Computed values

Within PET-OMAD-S (machine-learned potential), orthorhombic La3PAs2 [Immm] is found to have a V/N of 28.3 Å^3/atom.

Within HSE12, cubic IrCu [Pm-3m] is found to have a V/N of 12.8 Å^3/atom.